Within HSE06, tetragonal AgCuGaInSe4 [I-4] (+3% biaxial strain in the (100) plane, other dimensions held) is found to have a mean nearest-neighbor separation of 2.525 Å, a minimum first-shell coordination distance d_min of In of 2.647 Å and a maximum distance from In to its first-shell neighbors of 2.650 Å.
orthorhombic Ga3Ir5 [Cmmm] (on the lattice of Co5Ga3) was studied in r2SCAN, where its mean nearest-neighbor separation equals 2.440 Å and its avg. 1NN shell distance (Ir site) equals 2.587 Å.
tetragonal ordered Pt2CuIn0.5Ga0.5 [P4/mmm] (on the lattice of Pt4Ag2InGa) was studied in r2SCAN, where its mean nearest-neighbor separation equals 2.758 Å and its average distance from the Cu site to its 12 nearest neighbors equals 2.834 Å.
monoclinic Br2Cl4HOs [C2/m] (-3% biaxial strain in the (100) plane, other dimensions held) was studied in HSE06+D3, where its mean nearest-neighbor separation equals 2.052 Å, its minimum first-shell coordination distance d_min of Cl equals 2.269 Å and its maximum distance from Cl to its first-shell neighbors equals 2.269 Å.